ScNbW4 (space group F-43m) by PET-OMAD-S (machine-learned potential) -> lowest optical phonon at the zone centre (negative if imaginary) 133.4 cm⁻¹
Au2Hf (space group I4/mmm) by r2SCAN meta-GGA -> lowest optical phonon at the zone centre (negative if imaginary) 93.98 cm⁻¹
Ba2MnO3 (space group Immm), on the lattice of Sr2MnO3 by HSE06 hybrid DFT -> lowest optical phonon at the zone centre (negative if imaginary) 106.6 cm⁻¹
NaGeSb (space group R3m) by PET-OMat-S (machine-learned potential) -> lowest optical phonon at the zone centre (negative if imaginary) 90.27 cm⁻¹
GaCuO2 (space group I-42d) by DFT (PBEsol) -> lowest optical phonon at the zone centre (negative if imaginary) -75.39 cm⁻¹
Co4P4SeS3 (space group R3), under biaxial strain of +2.4% in the (10-10) plane, other dimensions fixed by r2SCAN meta-GGA -> lowest optical phonon at the zone centre (negative if imaginary) 179.7 cm⁻¹, mean electronic relative permittivity 18.12, long-wavelength refractive index (mean over directions) 4.257
thortveitite-type Sc2Ge2O7 (space group C2/m) by r²SCAN+D3(BJ) -> lowest optical phonon at the zone centre (negative if imaginary) 11.11 cm⁻¹, mean electronic relative permittivity 3.575, long-wavelength refractive index (mean over directions) 1.891 [experiment: refractive index 1.847]
Ca3BBiO3 (space group P63/mmc) by r2SCAN meta-GGA (remark: doubtful: two programs disagree under PBEsol) -> lowest optical phonon at the zone centre (negative if imaginary) 57.04 cm⁻¹